{"formula": "the second transition state in the aqueous cleavage of the Si-N bond of Si(NH2)2(OH)-N(SiH3)2 (a cluster model of silicon nitride) by HO2⁻ (keeping its O-O bond)", "case": "3 further explicit waters, etchant at 1 mol/L, associative path; at this point: H transfer", "xc": "ωB97M-V/SMD//B3LYP-D4", "Wiberg index of the scissile Si–N bond to the leaving group": 0.41, "net atomic charge of the silicon centre from intrinsic atomic orbitals [e]": 1.72, "IAO charge on the leaving N [e]": -1.20}
{"formula": "second transition state in the aqueous cleavage of the Si-N bond of Si(OSiH3)2(NH2)-NHSiH3 (a cluster model of silicon oxynitride) by HF with H3PO4", "case": "3 further explicit waters, etchant at 1 mol/L, its parts already together, associative path; at this point: 2 H transfers", "xc": "ωB97M-V/SMD//B3LYP-D4", "Wiberg index of the scissile Si–N bond to the leaving group": 0.64, "net atomic charge of the silicon centre from intrinsic atomic orbitals [e]": 1.83, "IAO charge on the leaving N [e]": -1.07}
{"formula": "the third intermediate in the aqueous cleavage of the Si-N bond of SiF3-NHCH3 (a cluster model of SiCN) by HF", "case": "3 further explicit waters, etchant at 1 mol/L, associative path; at this point: adduct", "xc": "ωB97M-V/SMD//B3LYP-D4", "Wiberg index of the scissile Si–N bond to the leaving group": 0.45, "net atomic charge of the silicon centre from intrinsic atomic orbitals [e]": 1.98, "IAO charge on the leaving N [e]": -0.62, "Wiberg index of the Si–O bond just formed": 0.40}
{"formula": "transition state 1 of Si-N bond cleavage in SiH(OH)2-NHSiH3, modelling silicon nitride, by H3PO4 with the H3O⁺ cation in water", "case": "3 further explicit waters, etchant at 1 mol/L, its parts already together, associative path; at this point: Si-O forms and H transfer", "xc": "ωB97M-V/SMD//B3LYP-D4", "Wiberg index of the scissile Si–N bond to the leaving group": 0.48, "net atomic charge of the silicon centre from intrinsic atomic orbitals [e]": 1.60, "IAO charge on the leaving N [e]": -0.94, "Si-O Wiberg bond order (forming bond)": 0.26}
{"formula": "second transition state in the aqueous cleavage of the Si-N bond of Si(NH2)2-NH in the ring Si(NH2)2NH(SiH2NH)3 (a cluster model of silicon nitride) by water", "case": "3 further explicit waters, in pure water, associative path; at this point: H transfer", "xc": "ωB97M-V/SMD//B3LYP-D4", "Wiberg index of the scissile Si–N bond to the leaving group": 0.52, "net atomic charge of the silicon centre from intrinsic atomic orbitals [e]": 1.73, "IAO charge on the leaving N [e]": -1.04}
{"formula": "the fifth intermediate in the aqueous cleavage of the Si-N bond of Si(NH2)2(OH)-NHSiH3 (a cluster model of silicon nitride) by HF", "case": "6 further explicit waters, etchant at 1 mol/L, associative path; at this point: adduct", "xc": "ωB97M-V/SMD//B3LYP-D4", "Wiberg index of the scissile Si–N bond to the leaving group": 0.43, "net atomic charge of the silicon centre from intrinsic atomic orbitals [e]": 1.80, "IAO charge on the leaving N [e]": -0.93, "Wiberg index of the Si–F bond just formed": 0.47}
{"formula": "TS2 for Si–N bond cleavage in Si(NHSiH3)2(OH)–NHSiH3 (silicon nitride cluster model) by HF2⁻ in water", "case": "3 further explicit waters, etchant at 1 mol/L, associative path; at this point: 2 H transfers", "xc": "ωB97M-V/SMD//B3LYP-D4", "Wiberg index of the scissile Si–N bond to the leaving group": 0.76}
{"formula": "the intermediate in the aqueous cleavage of the Si-N bond of Si(NH2)2(OH)-NH2 (a cluster model of silicon nitride) by F⁻ with NH4⁺", "case": "3 further explicit waters, etchant at 1 mol/L, its parts already together, associative path; at this point: adduct", "xc": "ωB97M-V/SMD//B3LYP-D4", "Wiberg index of the scissile Si–N bond to the leaving group": 0.39, "net atomic charge of the silicon centre from intrinsic atomic orbitals [e]": 1.81, "IAO charge on the leaving N [e]": -0.77, "Wiberg index of the Si–F bond just formed": 0.50}